Computed values

We ran r²SCAN+rVV10 for the defects, against the other code's G0W0 band edges on SnB₂O₃F₂ (P31m, trigonal) and found that its p-type Fermi-level pinning energy relative to the G₀W₀ valence band maximum is 2.23 eV and its n-type dopability limit E_C − E_F (E_C from one-shot GW) is 2.65 eV.
We ran r²SCAN for the defects, against the other code's G0W0 band edges on CsPrO₂ (P6₃/mmc, hexagonal) and found that its p-type Fermi-level pinning energy relative to the G₀W₀ valence band maximum is 1.10 eV and its n-type dopability limit E_C − E_F (E_C from one-shot GW) is 0.68 eV.
When Ca₆PbO₈ (Fm-3m, cubic) is calculated with r²SCAN for the defects, against the other code's G0W0 band edges, the p-type Fermi-level pinning energy relative to the G₀W₀ valence band maximum is 2.40 eV and the n-type dopability limit E_C − E_F (E_C from one-shot GW) is 0.49 eV.
We ran r²SCAN for the defects, against the other code's G0W0 band edges on Sn₃GeO₅ (P2₁, monoclinic) and found that its p-type Fermi-level pinning energy relative to the G₀W₀ valence band maximum is 1.02 eV.